[PBEsol+D3] ZnCd2Hg3S3Te3 (No. 8) (remark: doubtful: it includes the strain energy of another functional's geometry): energy of mixing from CdHgSTe and ZnHgSTe in the R3m structure = -0.288 meV/atom